Relaxed structures from a DFT study of Mg on Ga's site at the P core of the 30° Shockley partial in GaP (F-43m)

They can include metastable forms and reference structures, such as a clean host or a free molecule. Learned potentials proposed many of the starting structures, and made any amorphous part.

The defect in the dipole's cell (Ga287MgP288, charge -1), relaxed in r2SCAN:
576
Lattice="20.6184 -18.908 0.9328 19.5518 18.908 -0.8187 0 0 15.4207" pbc="T T T"
P 12.012 9.044 -0.343
Ga 27.621 9.831 -0.275
P 16.534 5.894 -0.172
Ga 25.439 6.673 -0.196
P 18.739 9.032 -0.156
P 25.411 9.03 -0.2
Ga 14.256 9.821 -0.222
Ga 20.965 9.813 -0.151
P 14.285 12.189 -0.199
P 21.073 2.742 -0.063
Ga 16.606 3.536 -0.112
Ga 23.287 3.53 -0.09
P 23.222 5.889 -0.144
Ga 18.762 6.673 -0.142
P 20.967 12.173 -0.118
Ga 16.526 12.968 -0.126
Ga 23.187 12.957 -0.145
P 23.206 15.313 -0.074
Ga 21.18 0.384 0.048
P 16.591 15.33 -0.044
Ga 18.833 16.132 -0.019
P 12.476 -0.465 0.147
Ga 14.622 0.396 0.059
Ga 25.827 -2.744 0.23
Ga 12.5 -2.818 0.278
P 30.425 -3.444 0.387
Ga 10.316 -6.054 0.454
Ga 30.408 -5.831 0.478
P 10.347 -3.742 0.463
P 8.069 -6.737 0.572
Ga 5.858 -2.799 0.684
Ga 32.694 -2.7 0.825
P 5.887 -0.431 0.803
Ga 3.748 0.424 0.917
P 39.641 -0.407 1.056
Ga 37.438 0.395 1.115
P 4.02 2.775 1.126
P 32.868 -0.354 1.227
Ga 6.283 3.539 1.201
P 6.387 5.909 1.307
Ga 33.163 3.604 1.44
P 33.2 5.953 1.476
Ga 8.648 6.69 1.511
P 9.198 -0.586 1.624
P 11.012 2.683 1.587
P 30.952 2.888 1.608
Ga 28.758 6.731 1.61
P 28.743 9.076 1.631
Ga 10.892 9.866 1.559
Ga 13.197 3.518 1.72
P 13.157 5.891 1.665
P 26.559 5.903 1.723
Ga 15.389 6.673 1.739
P 15.386 9.04 1.718
Ga 24.299 9.812 1.736
P 17.727 2.746 1.845
P 24.406 2.748 1.841
Ga 26.615 3.54 1.777
P 19.884 5.888 1.794
Ga 22.106 6.67 1.784
P 22.079 9.029 1.773
Ga 17.619 9.819 1.769
P 17.637 12.182 1.803
P 24.295 12.169 1.765
Ga 19.866 12.969 1.821
P 28.887 -0.389 1.882
Ga 24.534 0.389 1.938
Ga 19.947 3.529 1.853
P 19.918 15.33 1.901
Ga 22.145 16.13 1.883
P 15.65 -0.4 2.04
P 22.323 -0.404 1.976
Ga 11.304 0.393 1.983
Ga 17.858 0.392 1.995
P 18.006 -16.144 2.117
Ga 20.228 -15.346 2.083
P 20.234 -3.545 2.11
Ga 15.777 -2.757 2.137
Ga 22.457 -2.761 2.111
P 20.296 -12.984 2.16
Ga 15.864 -12.183 2.22
Ga 22.53 -12.2 2.169
P 15.869 -9.828 2.245
P 22.552 -9.836 2.199
Ga 24.79 -9.054 2.243
Ga 18.09 -9.045 2.202
P 18.068 -6.687 2.189
P 24.779 -6.689 2.218
Ga 20.292 -5.903 2.172
P 13.574 -3.567 2.227
P 26.973 -3.531 2.199
Ga 29.206 -2.707 2.239
Ga 30.94 0.629 2.24
Ga 13.614 -5.922 2.266
Ga 27.015 -5.893 2.288
Ga 9.189 -2.871 2.31
P 29.271 -9.838 2.376
Ga 11.419 -9.072 2.372
P 11.405 -6.724 2.401
P 31.533 -6.659 2.44
Ga 6.957 -5.956 2.513
P 6.973 -3.607 2.562
Ga 7.149 0.395 2.618
Ga 33.786 -5.908 2.651
P 33.839 -3.545 2.734
Ga 36.104 -2.777 2.825
P 2.731 -0.409 2.858
Ga 0.535 0.402 2.915
P 36.337 -0.417 3.026
Ga 34.145 0.363 3.124
P 7.38 2.679 3.077
P 34.246 2.754 3.324
P 9.771 5.921 3.447
Ga 32.097 6.722 3.424
Ga 29.885 3.697 3.547
P 29.858 6.02 3.538
P 12.029 9.068 3.511
Mg 9.746 3.417 3.558
Ga 11.99 6.689 3.556
Ga 14.262 9.84 3.633
Ga 27.632 9.836 3.577
P 14.347 2.744 3.708
P 27.727 2.759 3.697
P 16.525 5.887 3.682
P 23.229 5.891 3.709
Ga 18.755 6.669 3.714
Ga 25.446 6.683 3.656
P 18.739 9.031 3.698
P 25.417 9.04 3.653
Ga 20.967 9.816 3.704
P 14.284 12.206 3.659
P 20.979 12.179 3.737
Ga 16.524 12.976 3.733
Ga 23.203 12.968 3.71
Ga 27.801 0.375 3.826
P 21.077 2.744 3.788
Ga 16.579 3.525 3.751
Ga 23.289 3.532 3.763
P 16.578 15.336 3.822
P 23.255 15.331 3.78
Ga 18.815 16.132 3.842
P 19.003 -0.402 3.915
P 25.605 -0.403 3.905
Ga 14.466 0.395 3.937
Ga 21.208 0.387 3.894
P 21.324 -16.138 4.006
Ga 23.565 -15.345 4.014
Ga 19.113 -2.759 4.029
P 12.229 -0.418 4.044
Ga 16.901 -15.349 4.063
P 16.962 -12.984 4.131
P 23.642 -12.982 4.099
Ga 19.185 -12.197 4.096
P 19.201 -9.834 4.126
Ga 21.43 -9.051 4.124
P 21.412 -6.69 4.108
Ga 16.954 -5.906 4.118
Ga 23.645 -5.909 4.132
P 16.901 -3.549 4.061
P 23.588 -3.549 4.061
Ga 12.441 -2.763 4.139
Ga 25.817 -2.753 4.093
Ga 25.891 -12.204 4.16
P 25.918 -9.832 4.183
Ga 14.76 -9.052 4.184
P 14.74 -6.699 4.177
P 28.17 -6.658 4.241
P 30.441 -3.44 4.238
P 12.547 -9.844 4.267
Ga 28.162 -9.039 4.29
Ga 10.26 -5.895 4.316
Ga 30.413 -5.83 4.332
P 10.221 -3.507 4.328
P 8.062 -6.719 4.426
Ga 5.934 -2.794 4.542
P 6.179 -0.435 4.64
Ga 32.731 -2.732 4.668
Ga 31.009 0.625 4.722
Ga 3.94 0.395 4.753
P 39.578 -0.407 4.93
Ga 37.379 0.398 5
P 4.061 2.757 5.005
Ga 6.322 3.515 5.021
P 33.059 -0.411 5.072
P 6.4 5.893 5.152
Ga 33.184 3.609 5.275
P 33.208 5.957 5.332
Ga 8.653 6.693 5.324
P 30.988 2.871 5.424
Ga 10.893 9.867 5.41
P 13.146 5.87 5.512
Ga 28.753 6.738 5.489
P 28.742 9.081 5.494
P 11.029 2.611 5.604
Ga 13.215 3.491 5.635
Ga 26.605 3.545 5.612
P 19.885 5.888 5.646
P 26.555 5.906 5.578
Ga 15.382 6.663 5.592
Ga 22.107 6.669 5.636
P 15.383 9.032 5.569
P 22.078 9.027 5.628
Ga 17.618 9.814 5.623
Ga 24.298 9.808 5.592
P 24.29 12.163 5.626
P 29.065 -0.339 5.728
P 17.731 2.747 5.696
P 24.399 2.748 5.696
Ga 19.951 3.529 5.704
P 17.639 12.177 5.654
Ga 19.869 12.968 5.672
P 19.924 15.329 5.746
Ga 22.151 16.135 5.724
P 15.671 -0.406 5.835
P 22.301 -0.406 5.846
Ga 17.874 0.392 5.817
Ga 24.502 0.389 5.818
Ga 20.219 -15.344 5.944
P 17.993 -16.141 5.978
P 20.292 -12.982 6.017
Ga 22.526 -12.194 6.025
P 18.067 -6.686 6.048
Ga 20.29 -5.905 6.03
P 13.576 -3.57 6.047
P 20.231 -3.546 5.97
Ga 15.778 -2.762 5.977
Ga 22.453 -2.762 5.97
Ga 15.87 -12.18 6.074
P 15.871 -9.825 6.104
P 22.553 -9.831 6.055
Ga 18.091 -9.044 6.059
Ga 24.792 -9.048 6.099
P 24.786 -6.681 6.074
Ga 13.618 -5.925 6.104
Ga 27.025 -5.881 6.143
P 26.995 -3.514 6.051
Ga 29.234 -2.676 6.087
Ga 11.228 0.348 6.097
Ga 11.419 -9.076 6.194
P 11.407 -6.729 6.191
P 29.272 -9.836 6.255
P 31.53 -6.658 6.3
Ga 6.953 -5.972 6.38
Ga 9.163 -2.883 6.382
Ga 33.781 -5.906 6.516
P 6.955 -3.628 6.458
P 33.827 -3.542 6.613
Ga 36.088 -2.765 6.693
P 2.76 -0.403 6.65
Ga 0.558 0.403 6.724
Ga 7.098 0.414 6.68
P 36.267 -0.401 6.923
Ga 34.057 0.421 7.047
P 7.475 2.743 6.984
P 9.172 -0.597 7.071
P 34.233 2.786 7.191
P 9.766 5.843 7.305
Ga 32.089 6.728 7.277
Ga 9.796 3.449 7.365
Ga 29.892 3.593 7.381
P 29.873 5.952 7.384
Ga 12.008 6.659 7.41
P 12.013 9.043 7.364
Ga 27.621 9.829 7.435
P 27.709 2.775 7.542
P 16.535 5.896 7.536
Ga 25.439 6.673 7.514
P 25.411 9.03 7.51
Ga 14.257 9.821 7.485
P 14.285 12.189 7.511
Ga 27.878 0.422 7.619
P 14.406 2.739 7.582
P 21.072 2.742 7.646
Ga 16.617 3.538 7.616
Ga 23.287 3.53 7.62
P 23.222 5.889 7.566
Ga 18.763 6.674 7.568
P 18.74 9.034 7.554
Ga 20.966 9.815 7.56
P 20.97 12.175 7.593
Ga 16.526 12.969 7.583
Ga 23.191 12.96 7.566
P 23.215 15.319 7.638
P 25.665 -0.391 7.731
P 16.591 15.33 7.667
Ga 18.832 16.132 7.692
P 18.967 -0.401 7.778
Ga 14.64 0.393 7.779
Ga 21.18 0.384 7.758
P 21.328 -16.139 7.858
Ga 16.901 -15.345 7.926
Ga 23.566 -15.346 7.865
P 23.644 -12.984 7.948
P 16.886 -3.545 7.918
P 23.597 -3.543 7.913
Ga 19.102 -2.758 7.885
Ga 25.827 -2.744 7.941
P 12.497 -0.473 7.894
P 16.962 -12.982 7.989
Ga 19.185 -12.196 7.954
Ga 25.896 -12.216 8.002
P 19.203 -9.834 7.981
P 25.917 -9.841 8.037
Ga 14.749 -9.05 8.039
Ga 21.432 -9.049 7.979
P 14.725 -6.693 8.034
P 21.418 -6.688 7.963
Ga 16.943 -5.904 7.974
Ga 23.649 -5.904 7.986
Ga 12.505 -2.827 8.005
P 12.527 -9.824 8.122
P 28.164 -6.658 8.103
P 30.425 -3.445 8.099
Ga 28.156 -9.035 8.151
Ga 10.318 -6.06 8.165
Ga 30.407 -5.832 8.191
P 10.349 -3.748 8.173
P 8.071 -6.739 8.283
Ga 5.868 -2.787 8.398
Ga 32.693 -2.701 8.536
P 5.914 -0.41 8.528
Ga 3.764 0.424 8.634
P 39.64 -0.408 8.769
Ga 37.437 0.395 8.827
P 32.866 -0.354 8.937
P 4.062 2.773 8.857
Ga 6.342 3.539 8.907
P 6.387 5.903 9.02
Ga 33.161 3.603 9.149
P 33.199 5.953 9.186
Ga 8.646 6.655 9.2
P 9.218 -0.606 9.334
P 30.95 2.887 9.318
Ga 28.759 6.729 9.32
P 28.744 9.074 9.342
Ga 10.893 9.856 9.266
P 10.994 2.692 9.367
P 13.161 5.889 9.369
P 26.56 5.903 9.433
Ga 15.398 6.673 9.449
P 15.384 9.037 9.427
Ga 24.301 9.812 9.447
P 24.408 2.748 9.55
Ga 13.221 3.525 9.455
Ga 26.616 3.541 9.486
P 19.886 5.889 9.504
Ga 22.108 6.671 9.494
P 22.08 9.03 9.484
Ga 17.619 9.818 9.479
P 17.636 12.181 9.513
P 24.296 12.169 9.476
Ga 19.867 12.968 9.531
P 28.886 -0.389 9.593
Ga 24.535 0.39 9.648
P 17.739 2.745 9.563
Ga 19.957 3.53 9.567
P 19.919 15.33 9.611
Ga 22.146 16.131 9.593
P 22.324 -0.404 9.685
Ga 11.311 0.369 9.724
Ga 17.869 0.389 9.711
P 18.004 -16.144 9.83
Ga 20.226 -15.345 9.798
P 20.235 -3.545 9.819
Ga 22.458 -2.76 9.82
P 15.662 -0.405 9.758
P 20.295 -12.984 9.872
Ga 15.863 -12.184 9.929
Ga 22.53 -12.199 9.88
P 22.55 -9.835 9.91
Ga 18.089 -9.046 9.911
P 18.068 -6.688 9.897
P 24.778 -6.69 9.929
Ga 20.292 -5.904 9.881
P 13.582 -3.575 9.947
P 26.971 -3.53 9.911
Ga 15.783 -2.762 9.851
Ga 30.939 0.629 9.95
P 15.869 -9.829 9.954
Ga 24.787 -9.055 9.952
Ga 13.617 -5.93 9.98
Ga 27.012 -5.891 10.002
Ga 9.194 -2.89 10.025
Ga 29.204 -2.708 9.95
P 29.278 -9.866 10.1
Ga 11.42 -9.076 10.083
P 11.407 -6.728 10.113
P 31.532 -6.668 10.152
Ga 6.958 -5.959 10.223
P 6.976 -3.609 10.274
Ga 7.216 0.393 10.34
Ga 33.783 -5.914 10.361
P 33.837 -3.55 10.444
Ga 36.102 -2.78 10.535
P 2.733 -0.408 10.566
Ga 0.535 0.403 10.624
P 36.334 -0.42 10.735
Ga 34.142 0.362 10.834
P 7.501 2.712 10.834
P 34.242 2.753 11.034
Ga 32.096 6.721 11.134
Ga 9.787 3.439 11.206
P 9.772 5.833 11.169
P 29.858 6.02 11.249
P 12.013 9.04 11.223
Ga 29.885 3.696 11.258
Ga 12.012 6.656 11.273
Ga 14.254 9.823 11.343
Ga 27.633 9.835 11.287
P 14.357 2.739 11.425
P 27.726 2.759 11.407
P 16.528 5.887 11.394
P 23.231 5.892 11.419
Ga 18.76 6.67 11.424
Ga 25.447 6.683 11.366
P 18.74 9.031 11.409
P 25.418 9.04 11.364
Ga 20.968 9.817 11.415
P 14.276 12.193 11.369
P 20.98 12.18 11.447
Ga 16.518 12.968 11.443
Ga 23.205 12.97 11.42
Ga 27.801 0.376 11.537
P 21.085 2.744 11.5
Ga 16.592 3.526 11.466
Ga 23.295 3.532 11.473
P 16.573 15.33 11.531
P 23.258 15.334 11.489
P 19.011 -0.405 11.628
P 25.604 -0.401 11.615
Ga 21.215 0.387 11.605
Ga 18.812 16.129 11.55
P 21.331 -16.138 11.716
Ga 23.575 -15.343 11.724
Ga 19.118 -2.762 11.74
Ga 14.477 0.388 11.652
Ga 16.896 -15.349 11.772
P 16.96 -12.984 11.841
P 23.642 -12.981 11.81
Ga 19.182 -12.195 11.806
P 19.199 -9.833 11.836
Ga 21.427 -9.049 11.833
P 21.411 -6.688 11.818
Ga 16.957 -5.91 11.829
Ga 23.643 -5.908 11.841
P 16.907 -3.553 11.773
P 23.587 -3.548 11.771
Ga 25.815 -2.75 11.804
P 12.235 -0.422 11.767
Ga 25.89 -12.204 11.873
P 25.916 -9.834 11.893
Ga 14.762 -9.057 11.895
P 14.744 -6.706 11.888
P 30.439 -3.444 11.948
Ga 12.444 -2.774 11.856
P 12.547 -9.846 11.979
Ga 28.162 -9.048 12.001
P 28.17 -6.666 11.952
Ga 10.263 -5.9 12.029
Ga 30.412 -5.834 12.043
P 10.224 -3.512 12.044
P 8.063 -6.721 12.137
Ga 5.938 -2.787 12.248
P 6.186 -0.421 12.342
Ga 32.73 -2.734 12.378
Ga 31.008 0.625 12.432
Ga 3.94 0.398 12.457
P 39.574 -0.41 12.636
Ga 37.375 0.397 12.708
P 4.087 2.761 12.704
P 33.058 -0.413 12.782
Ga 6.352 3.528 12.766
P 6.395 5.898 12.868
Ga 33.183 3.609 12.986
P 33.207 5.956 13.043
P 30.987 2.871 13.135
Ga 8.649 6.657 13.065
Ga 10.892 9.859 13.125
P 10.94 2.673 13.218
P 13.148 5.872 13.233
Ga 28.754 6.738 13.2
P 28.742 9.081 13.205
Ga 13.193 3.5 13.319
Ga 26.607 3.545 13.324
P 26.555 5.907 13.289
Ga 15.389 6.663 13.307
Ga 22.109 6.67 13.347
P 15.38 9.03 13.281
P 22.078 9.028 13.338
Ga 17.617 9.813 13.333
Ga 24.299 9.808 13.302
P 24.29 12.163 13.336
P 29.064 -0.339 13.437
P 17.741 2.745 13.404
P 24.401 2.749 13.409
Ga 19.958 3.529 13.414
P 19.887 5.888 13.358
P 17.637 12.176 13.364
Ga 19.867 12.967 13.381
Ga 22.148 16.135 13.431
P 15.676 -0.409 13.55
Ga 17.878 0.389 13.527
Ga 24.504 0.39 13.53
P 19.922 15.328 13.455
Ga 20.213 -15.342 13.647
P 22.303 -0.406 13.558
P 17.989 -16.142 13.684
P 20.29 -12.98 13.725
Ga 22.523 -12.19 13.734
Ga 20.291 -5.905 13.742
P 20.232 -3.547 13.683
Ga 15.782 -2.766 13.687
Ga 22.454 -2.762 13.681
Ga 15.869 -12.181 13.785
P 15.871 -9.827 13.816
P 22.55 -9.827 13.763
Ga 18.091 -9.045 13.771
Ga 24.789 -9.046 13.809
P 18.068 -6.688 13.76
P 24.785 -6.68 13.782
Ga 13.621 -5.932 13.814
Ga 27.023 -5.879 13.849
P 13.582 -3.579 13.756
P 26.994 -3.513 13.759
Ga 29.233 -2.676 13.797
Ga 11.178 0.368 13.774
Ga 11.419 -9.078 13.905
P 11.409 -6.731 13.904
P 29.279 -9.864 13.954
P 31.529 -6.666 14.009
Ga 6.952 -5.971 14.088
Ga 9.16 -2.88 14.094
Ga 33.779 -5.911 14.227
P 6.952 -3.627 14.165
P 33.825 -3.546 14.323
Ga 36.086 -2.767 14.403
P 2.753 -0.403 14.351
Ga 0.553 0.403 14.427
Ga 7.081 0.416 14.395
P 36.267 -0.403 14.633
P 7.458 2.741 14.717
P 9.153 -0.592 14.782
Ga 34.057 0.421 14.756
P 34.233 2.786 14.901
P 9.76 5.845 15.034
Ga 32.089 6.728 14.988
Ga 9.777 3.449 15.082
Ga 29.893 3.594 15.093
P 29.873 5.952 15.095
Ga 12.002 6.66 15.135
Ga 27.879 0.422 15.33
P 14.393 2.742 15.268
P 27.709 2.775 15.253
P 25.665 -0.391 15.442
P 18.967 -0.401 15.489
P 21.322 -16.139 15.553
Ga 16.9 -15.346 15.635
Ga 23.556 -15.341 15.558
P 16.886 -3.546 15.63
P 23.598 -3.543 15.625
Ga 19.102 -2.758 15.596
P 16.961 -12.983 15.699
P 23.641 -12.98 15.653
Ga 19.185 -12.196 15.664
Ga 25.892 -12.208 15.725
P 19.204 -9.834 15.693
P 25.916 -9.834 15.743
Ga 21.432 -9.049 15.691
P 14.725 -6.694 15.746
P 21.418 -6.688 15.674
Ga 16.944 -5.904 15.686
Ga 23.65 -5.903 15.696
P 12.527 -9.824 15.834
Ga 14.749 -9.05 15.751
Ga 28.157 -9.035 15.85
P 28.165 -6.657 15.802
